DFT results

PBEsol ΔSCF on r2SCAN geometries predicts that the Ba_Hf-F_i associate in monoclinic HfO2 in P21/c, #14 (charge -3, on the O site with 3 Hf at 2.04 to 2.14 Å, atom: Ba with 7 O at 2.39 to 2.65 Å and 1 F at 2.54 Å, part of the defect) (remark: such values missed their lab check, which had only other elements) has a Ba 3d core-level shift with respect to Ba_Hf in the -2 charge state of -0.06 eV.